First-principles data

tetragonal Al2SiTe in I-42d, tetragonal | r2SCAN+rVV10 | nearest-neighbour Al–Si distance 2.43 angstrom | nearest-neighbour Al–Te distance 2.74 angstrom
monoclinic PaHI6 in C2/m, monoclinic | r2SCAN+rVV10 | zz component of the Pa electric-field-gradient tensor in its principal axis system 21.6 ×10²¹ V/m² | asymmetry parameter of the electric field gradient at Pa 0.14 | zz component of the H electric-field-gradient tensor in its principal axis system 0.45 ×10²¹ V/m² | asymmetry parameter of the electric field gradient at H 0.13 | unsigned quadrupole coupling constant (QCC) of H 0.031 MHz | H NQR frequency ν_NQR (highest line) 0.024 MHz
monoclinic Cs3LiCr2Cl9 in C2/m, monoclinic | r2SCAN+U+rVV10 | atomic volume 25.1 Å3/atom
monoclinic AgCu2TeO6 in C2/c, monoclinic | r2SCAN+U | absolute value of the spin moment μS at the Ag site (SOC included) 0.39 μB | absolute value of the spin moment μS at the Cu site (SOC included) 0.69 μB
tetragonal sodium aluminum dioxide (NaAlO2) in P41212, tetragonal | r2SCAN | average Bader charge of Na 0.87 e | average Bader charge of Al 2.56 e | average Bader charge of O -1.72 e
orthorhombic Mg5Bi in Pmmn, orthorhombic | r2SCAN | average Bader charge of Mg 0.52 e | average Bader charge of Bi -2.59 e
tetragonal TiMnCu4Al2 in P4/mmm, tetragonal | r2SCAN | Ti 3d PDOS at EF (states/eV/Ti atom) 1.34 | Mn 3d PDOS at EF (states/eV/Mn atom) 0.34 | Cu 3d PDOS at EF (states/eV/Cu atom) 0.091 | Al 3p PDOS at EF (states/eV/Al atom) 0.21
orthorhombic CsGdSiS4 in P212121, orthorhombic | r2SCAN+rVV10 | energy separation to the next valence band of the same spin 0.00 eV
Sr6Au2O in P21/c | r2SCAN | nearest-neighbour Sr–O distance 2.56 angstrom | nearest-neighbour Sr–Au distance 3.13 angstrom
Lu(CO3)(OH) in P212121 | r2SCAN | unsigned quadrupole coupling constant (QCC) of H 0.286 MHz | H NQR frequency ν_NQR (highest line) 0.217 MHz | zz component of the C electric-field-gradient tensor in its principal axis system 3.04 ×10²¹ V/m² | asymmetry parameter of the electric field gradient at C 0.10
tetragonal V2FeCo in P4/mmm, tetragonal | r2SCAN | interband ε2 at 0.5 eV 68 | interband ε2 at 0.75 eV 39 | interband ε2 at 1 eV 33 | interband ε2 at 1.25 eV 37 | interband ε2 at 1.5 eV 31 | interband ε2 at 2 eV 25
orthorhombic Ca2Rh4IrB4 in Fmmm, orthorhombic | r2SCAN | hyperbolic window width 0.00 eV | average interband dielectric loss factor ε″ over the 800–2500 nm band 21
rhombohedral La2CrAl3 in R-3m, rhombohedral | r2SCAN (remark: metallic, and in good metals electrons carry most of the heat) | Pugh ratio (K/G) 1.41 | speed of sound (longitudinal) 5.07 km/s | shear wave velocity 3.06 km/s | mean sound velocity vm 3.39 km/s | ΘD 357 K | κL,min 0.78 W/m·K
monoclinic Tl2NbBr4Cl2 in C2/m, monoclinic | r2SCAN+rVV10 | m*_DOS (electrons) 5.2 m_e | effective density of states in the conduction band at 300 K 3e+20 cm⁻³ | energy separation to the next conduction band of the same spin 0.03 eV | effective mass (holes) 4.1 m_e | m*_DOS,h 6.0 m_e | effective density of states in the valence band at 300 K 3.6e+20 cm⁻³
triclinic C14H34B18CoOS4 in P1, triclinic | r2SCAN+rVV10 | elastic modulus c44 4.9 GPa | elastic modulus c55 6.5 GPa | elastic modulus c66 8.4 GPa | elastic modulus c14 -0.8 GPa | elastic modulus c15 -0.2 GPa | elastic modulus c16 2.2 GPa
trigonal Ba3MnTi2O9 in P-3m1, trigonal | r2SCAN+U | calculated electronic band gap 1.83 eV